DFT results

| compound | space group | measured | functional | result |
|---|---|---|---|---|
| Ba16HfOsW6O40 | P1 | - | r2SCAN | formation energy -2.87 eV/atom |
| SiO2 | I41/amd | SiO2 (amorphous, fused silica): band gap 9.0 eV (298 K) | HSE06 | computed band gap 7.47 eV |